DFT results

Calculations on Ba<sub>4</sub>GeP (P4/mmm, no. 123) with DFT (PBEsol) yield an a of 5.456 angstrom and a lattice parameter c of 7.698 angstrom.

With r2SCAN meta-GGA, we obtain for an O substitutional on S in Cu<sub>3</sub>NbS<sub>2</sub>Te<sub>2</sub> (Cmm2, no. 35) (substitution level 1/8) an a of 7.927 angstrom, a cell parameter along the b axis of 8.298 angstrom, a lattice parameter c of 5.716 angstrom, an average of the 4 shortest interatomic distances from the doping site of 2.325 angstrom and a per-atom volume change ΔV/V<sub>0</sub> of 0.089 %.

Calculations on a Cu substitutional on Mn (8-fold site) in Mn<sub>3</sub>Al<sub>4</sub> (I4/mmm, no. 139) (substitution level 1/15) with r2SCAN meta-GGA (remark: doubtful: the cells may be in different spin or electronic states, so their differences needn't come from the stated change) yield an a of 3.109 angstrom, a lattice parameter c of 20.76 angstrom, an average of the 8 shortest interatomic distances from the doping site of 2.581 angstrom and a per-atom volume change ΔV/V<sub>0</sub> of -0.908 %.

With r2SCAN meta-GGA, we obtain for CdSn<sub>4</sub>Se<sub>5</sub> (I4/m, no. 87) an a of 9.425 angstrom, a lattice parameter c of 5.994 angstrom, a crystallographic density D<sub>x</sub> of 6.126 g/cm³, an average nearest-neighbor distance ⟨d<sub>NN</sub>⟩ of 2.878 angstrom and a closest atom–atom distance of 2.849 angstrom.